At the r²SCAN+U level, cubic Sr₂MnZrO₆ (Fm-3m, No. 225) shows a magnetization of 0.00 T.

According to r²SCAN, monoclinic Ca₂FeN₂ (C2/m, No. 12) has a magnetization of 0.00 T.

According to r²SCAN+U, orthorhombic lanthanum vanadite (Imma, No. 74) has a magnetization of 0.00 T and a FM stabilisation energy against the most favourable competing order of -27 meV per magnetic atom.

At the r²SCAN+U level, rhombohedral Li₄Fe₃MoO₈ (R-3m, No. 166) shows a magnetization of 0.00 T and a FM stabilisation energy against the most favourable competing order of -95 meV per magnetic atom.

According to r²SCAN+U, rhombohedral chromium(II) oxide (R-3m, No. 166) has a magnetization of 0.00 T and a FM stabilisation energy against the most favourable competing order of -166 meV per magnetic atom.

At the r²SCAN level, tetragonal Cr₃S₄ (I4₁/amd, No. 141) shows a magnetization of 0.93 T, a magnitude of the spin polarisation of the Fermi-level density of states of 100 % and a FM stabilisation energy against the most favourable competing order of 46 meV per magnetic atom.

According to r²SCAN, monoclinic Pb₂TiTcO₆ (C2/m, No. 12) has a magnetization of 0.00 T and a FM stabilisation energy against the most favourable competing order of -91 meV per magnetic atom.

At the r²SCAN level, monoclinic FeCr₂Se₄ (C2/m, No. 12) (remark: the magnetic order is undecided) shows a magnetization of 0.00 T.

At the r²SCAN+U level, rhombohedral Li₄CoFe₃O₈ (R-3m, No. 166) shows a magnetization of 0.00 T and a FM stabilisation energy against the most favourable competing order of -4 meV per magnetic atom.

At the r²SCAN level, monoclinic NiVO₃ (C2/m, No. 12) shows a magnetization of 0.00 T and a FM stabilisation energy against the most favourable competing order of -18 meV per magnetic atom.

At the r²SCAN+U level, orthorhombic vanadium monoxide (Amm2, No. 38) shows a magnetization of 0.00 T and a FM stabilisation energy against the most favourable competing order of -453 meV per magnetic atom.

According to HSE, cubic KCuZnF₆ (F-43m, No. 216) has a magnetization of 0.00 T.

At the GGA-PBE level, hexagonal YPd₃B₂ (P6/mmm, No. 191) shows a magnetization of 0.00 T and a magnitude of the spin polarisation of the Fermi-level density of states of 0.0 %.

According to r²SCAN, Na2FeO3 (Cmc21) has a magnetization of 0.00 T and a FM stabilisation energy against the most favourable competing order of -82 meV per magnetic atom.

Measurements on Fe2O3 (γ, inverse spinel, Fd-3m) find a saturation magnetisation of 0.519 T. At the r²SCAN+U level, orthorhombic ferric oxide (Pmma, No. 51) shows a magnetization of 0.00 T and a FM stabilisation energy against the most favourable competing order of -282 meV per magnetic atom.

According to r²SCAN+U, ureyite (NaCrSi₂O₆) (remark: the magnetic order is undecided) has a magnetization of 0.33 T and a FM stabilisation energy against the most favourable competing order of 0.0 meV per magnetic atom.

According to r²SCAN+U, monoclinic AgVF₇ (P2₁, No. 4) has a magnetization of 0.00 T and a FM stabilisation energy against the most favourable competing order of -93 meV per magnetic atom.